r2SCAN predicts that InFe$_4$Hf$_5$ [#123] has an electrons per atom (filled shells, Hf 5d) of 3.1, a band centre from the Fermi level (filled shells, Hf 5d) of -2.32 eV, an electrons per atom (filled shells, Fe 3d) of 6.9, a band centre from the Fermi level (filled shells, Fe 3d) of -1.70 eV, an electrons per atom (filled shells, In 5s) of 1.0 and a band centre from the Fermi level (filled shells, In 5s) of -6.47 eV.
r²SCAN+SOC gives Be$_2$SrH$_6$ [#12] a valence spin splitting of 0.00 meV, a valence spin splitting coefficient α of 0.00 eV Å, a conduction spin splitting of 0.00 meV and a conduction spin splitting coefficient α of 0.00 eV Å.
r²SCAN+rVV10 gives Bi$_3$La$_8$Te$_4$Se [#166] an interband ε2 (3 eV) of 8.4 and an interband ε2 (5 eV) of 9.0.
r2SCAN gives Zn$_4$Cu$_3$Mn [#51] an energy of formation of -0.1 eV/atom.
r2SCAN gives AgMgSc$_2$ [#225] a volume of 21 Å³/atom.
r2SCAN predicts that AgPt$_2$Hf [#139] has a states at the Fermi level per eV per atom of its element (Hf 5d) of 0.61, a states at the Fermi level per eV per atom of its element (Pt 5d) of 0.11 and a states at the Fermi level per eV per atom of its element (Ag 4d) of 0.055.
r2SCAN gives La3Pd4Ag2 [C2/m] an electrons per atom (filled shells, Ag 4d) of 9.8 and a band centre from the Fermi level (filled shells, Ag 4d) of -4.97 eV.
r2SCAN predicts that In$_5$Cu$_2$Hf$_4$ [#10] has a mean Bader charge (Hf) of 1.21 e, a mean Bader charge (Cu) of -1.10 e and a mean Bader charge (In) of -0.53 e.